Calculated properties

Task: estimate the r²SCAN+rVV10 result for tetragonal VPt8 [I4/mmm].
Answer: bulk modulus B 284 GPa

Q: What does r2SCAN meta-GGA give for the (10-10) surface of hexagonal V3AlC2 [P6_3/mmc]?
A: The surface energy per unit area is 2.20 J m-2.

Task: estimate the r2SCAN meta-GGA result for the (110) surface of cubic TlCu3S3 [Pm-3n].
Answer: surface energy per unit area 0.41 J m-2

Q: What does HSEsol give for orthorhombic Na2SiO3 [Cmc2_1]?
A: The calculated Eg is 5.72 eV.

Q: What does HSE06 hybrid DFT give for monoclinic Sc2InSe4 [C2/m]?
A: The calculated Eg is 2.05 eV.

Task: estimate the HSE06 hybrid DFT result for monoclinic Ta12MoO33 [C2].
Answer: calculated minimum direct band gap 4.17 eV, calculated electronic band gap Eg with SOC included 3.80 eV, density 7.32 g/cm³ and energy relative to competing phases -19 meV atom⁻¹

Q: What does r2SCAN meta-GGA give for the (101) surface of Ga15Sn8IrO32 [P1]?
A: The surface energy per unit area is 0.67 J m-2.

Task: estimate the r²SCAN+rVV10 result for tetragonal NaSrMo2O6 [P4/mmm] (spin-unpolarized).
Answer: density 5.53 g/cm³, E_coh 5.69 eV atom⁻¹ and DOS at the Fermi level 0.275 per eV per atom